Computed values

Ga5Al2P5Sb2 (R3m, no. 160), at the lattice parameters of Ga5Al2As5Sb2 by DFT-r2SCAN -> nearest-neighbor distance averaged over all atoms 2.455 Å, mean distance d_avg of the 4 nearest atoms from the P site 2.474 Å
ZrTaNb6 (Amm2, no. 38), shear strain of +1.2% between the [001] and [010] directions by DFT-r2SCAN -> near-Fermi-level density of states (DOS, window half-width ≈ 0.2 eV) 1.430 states/eV per atom, strain energy per atom 0.192 meV atom⁻¹, tangential stress 0.266 GPa
PbSnTe2 (C2/m, no. 12) by DFT-r2SCAN -> energy relative to the C2/m ordering 0.445 meV atom⁻¹
Sr2LuIn3O8 (R-3m, no. 166) by r2SCAN+rVV10 -> E_form -2.6 eV atom⁻¹
ZnGe3C2 (P3m1, no. 156) by DFT-HSE06 -> theoretical VBM–CBM gap 0.0 eV
YUO4 (P4/mmm, no. 123) by DFT-r2SCAN -> maximum local spin moment 0.960 μB
BaNiO3 (barium nickel trioxide) (P63mc, no. 186), biaxially strained by +2.25% in the (0001) plane by PET-MAD-S 1.6 (machine-learned potential) (remark: doubtful) -> strain energy per atom 8.665 meV atom⁻¹, average in-plane stress (tensile positive) 4.422 GPa
NiOBr (Pmmn, no. 59), at the lattice parameters of TiOBr by DFT-HSE06 -> theoretical VBM–CBM gap 0.0 eV
CaZn (Pm-3m, no. 221) by optB88-vdW -> atomic volume 23 Å³/atom
SiTe2 (P63/mmc) by DFT (LDA) (remark: doubtful) -> near-Fermi-level density of states (DOS, window half-width ≈ 0.2 eV) 0.593 states/eV per atom
ordered LiTaSe0.5Te1.5 (P3m1, no. 156), at 4 gigapascals by DFT-r2SCAN -> bulk modulus B0 78 GPa
Fe6CoPt2Ni (P4mm, no. 99), at 2.5 gigapascals by TM -> near-Fermi-level density of states (DOS, window half-width ≈ 0.2 eV) 0.702 states/eV per atom, degree of spin polarisation around EF -51.77 %, maximum local spin moment 3.034 μB
FeBi2F8 (C2/m, no. 12), biaxially strained by +1% in the (001) plane by r2SCAN+rVV10 -> atomic volume 14 Å³/atom
γ-dinickel orthosilicate, biaxially strained by +1% in the (001) plane by DFT-r2SCAN -> magnetic moment per atom 0.6 μB per atom
zincblende cobalt mononitride by rSCAN -> near-Fermi-level density of states (DOS, window half-width ≈ 0.2 eV) 0.724 states/eV per atom, mean magnitude of the group velocity on the Fermi surface 4.957 10⁵ m/s
BaTiSe3 (P3m1) by DFT-PBEsol -> atomic volume 26 Å³/atom
Ti2MnIr2PdGa2 (P-4m2, no. 115) by PET-OMat-S (machine-learned potential) -> elastic modulus C44 104.1 GPa, Hill-averaged Poisson ratio 0.334, polycrystalline longitudinal elastic wave velocity vl 5.023 km s⁻¹, polycrystalline transverse sound velocity 2.510 km s⁻¹, Debye temperature derived from elastic moduli 346.0 K
CaHgZnSi2 (I-4m2, no. 119) by DFT-HSE06 -> E_form -0.2 eV atom⁻¹
CH4 (I-43m), at 1 GPa by HSE06+BSE -> binding energy Eb of the lowest-energy direct exciton 1.741 eV, energy of the first bright exciton 7.959 eV, n(589 nm) with excitonic effects 1.580
B8N3As4Sb (P3m1, no. 156) by MACE-MPA-0 (machine-learned potential) -> softest optical mode frequency at q = 0 (negative if unstable) -59.15 cm^-1
V2Sn3Se10 (P-3m1), at 4 GPa by DFT (LDA) -> near-Fermi-level density of states (DOS, window half-width ≈ 0.4 eV) 0.433 states/eV per atom, degree of spin polarisation around EF 62.24 %, maximum local spin moment 1.234 μB
PdCo2Si4 (R-3m, no. 166) by DFT-r2SCAN -> near-Fermi-level density of states (DOS, window half-width ≈ 0.2 eV) 0.453 states/eV per atom
NbCo2NiSi5 (P3m1, no. 156), +0.5% axial strain in the [1-100] direction by DFT-PBEsol -> theoretical VBM–CBM gap 0.0 eV
MgHf4TiNi6 (Imm2, no. 44) by DFT-r2SCAN -> maximum distance from Ni to its first-shell neighbors 3.212 Å
Sb3AlN2As2 (P3m1, no. 156) by DFT-r2SCAN (remark: doubtful: the result may have an error that comes from the set-up or the analysis) -> average distance from the Sb site to its first coordination shell 2.553 Å
CaZnSiGeN4 (I-4, no. 82), biaxially strained by +2% in the (001) plane by DFT-PBEsol -> strain energy per atom 3.108 meV atom⁻¹, average in-plane stress (tensile positive) 2.104 GPa
Zr2Ni4ZnAl (P-3m1) by SevenNet-0 (machine-learned potential) -> elastic modulus C44 34.31 GPa, Hill-averaged Poisson ratio 0.391, polycrystalline longitudinal elastic wave velocity vl 5.290 km s⁻¹, polycrystalline transverse sound velocity 2.242 km s⁻¹, Debye temperature derived from elastic moduli 307.5 K
NiPt5 (P4/mmm, no. 123) by DFT-r2SCAN (remark: doubtful) -> atomic volume 15 Å³/atom
ordered Ba0.5Ca0.5O (P4/mmm, no. 123) by OFR2 -> E_form -2.7 eV atom⁻¹
ordered Mg0.25Cd0.75TiBi (Amm2, no. 38) by PET-OMat-S (machine-learned potential) -> bulk modulus B0 59 GPa
GaS (I4/mmm) by DFT-HSE06 -> D_calc 4.726 g/cm3, nearest-neighbor distance averaged over all atoms 2.308 Å, a 3.759 Å, lattice constant c 10.12 Å, mean distance d_avg of the 6 nearest atoms from the Ga site 2.580 Å; vs measured: GaS (P63/mmc): density = 3.86 g/cm³ (298 K)
RhPt8 (I4/mmm), +0.75% uniaxial strain along [001] by MACE-MPA-0 (machine-learned potential) -> atomic volume 16 Å³/atom